r2SCAN on HSE06 geometries gives Mn on Si's site in β-Si3N4 (P63/m) (charge 0, spin 3/2, about Cs symmetry, nucleus: Si with 4 N at 1.73 to 1.75 Å, 3.1 Å from the atom with the most spin, mean of 2 alike) (remark: the isotropic part lacks core polarization) an isotropic ²⁹Si hyperfine parameter A_iso of -9.21 MHz and an anisotropic part b of the silicon-29 hyperfine interaction (where A∥ = a + 2b) of -0.95 MHz. DFT (LDA) gives zinc blende ZnO with Be on 16.7% of the cation sites (stress-free, one quasi-random Zn40Be8O48 cell) (remark: not checked against measurements) an energy relative to the wurtzite-type (B4) structure of 8.7 meV per formula unit. rev-vdW-DF2 predicts that the CoAl(110) slab with one Ta atom substituted at the Co site 2.1 Å below its Al/Co-terminated surface has a vertical position of Ta above the clean surface's outermost atoms of -1.67 Å, a Δr(Ta) relative to the lattice site of 0.47 Å, a nearest-neighbor Ta–Co distance of 2.38 Å, a nearest-neighbor Ta–Al distance of 2.64 Å, a partial charge on Ta from Bader analysis of 0.13 e and a maximum host-atom displacement Δr_max of 0.56 Å. hybrid DFT (HSE06) predicts that interstitial Cl in CaF2 (Fm-3m) (remark: a lower state may be missing; this method missed its lab check) has a highest thermodynamically stable charge state of 1 e and a minimum stable charge state of -1 e. RPBE gives Zr-Si divacancy in Zr2Si (I4/mcm) (remark: the same calculation in r2SCAN missed its lab check on diffusion in compounds; its lowest form is 2 × Si vacancy plus Si on Zr's site) an activation energy for migration along [001] of 0.87 eV and an activation energy for diffusion along c (formation + migration), stoichiometric crystal at 300 °C of 6.15 eV. B2GP-PLYP-D3(BJ)//ωB97X-D3(BJ) gives the gas-phase dissociative ionization e⁻ + GaMe(SH) → Ga(SH)⁺ + CH3 + 2 e⁻ (remark: not checked against measurements) a thermodynamic threshold (T = 0 K) of 9.96 eV. PBEsol ΔSCF on HSE06 geometries predicts that a Si atom (bonded to 2 O at 1.59 to 1.62 Å and 2 N at 1.73 Å; bonded to the added O; 3.5 Å into the amorphous Si2N2O from the interface) at a Si dangling bond (backed by two N and one O) with added OH (charge 0; 3.9 Å into the amorphous Si2N2O from the interface) in a stack of Si2N2O on Si(001) (remark: atoms' shifts narrowly missed their lab check; one small model of the interface; the frozen core made Si's shifts 12% too large in test molecules) has an E_B(Si 2p, with defect) − E_B(Si 2p, same atom without defect) of 0.21 eV, an initial-state Si 2p binding energy shift relative to the same atom in the defect-free structure of 0.09 eV and a final-state (screening) contribution to the Si 2p binding energy shift relative to the same atom in the defect-free structure of 0.12 eV. r2SCAN molecular dynamics gives the recoil ejection of CuCl from the surface of initially bare Cu(111), then modified (added Cl: 1.5 per nm²) (kick along the outward normal to the group CuCl as a whole with ligands that it shared with its neighbours, which has 9 Cu-Cu and 2 Cl-Cu bonds to the surface and whose Cu lies 1.84 Å below the highest atom, 0.66 nm² cell at 0 K, one trajectory after a recoil of 4.85 eV) a maximum pull-back force F_max(CuCl) of 1.67 eV/Å, an outward z-displacement of CuCl at the point of maximum force of 1.01 Å, an outgoing polar angle θ_out of CuCl at the point of escape of 8 deg, a parallel kinetic energy E_∥ of CuCl on clearing the surface of 0.00 eV, an internal kinetic energy of CuCl at the moment of escape of 0.23 eV and a slab KE as the CuCl fragment clears the surface of 0.11 eV.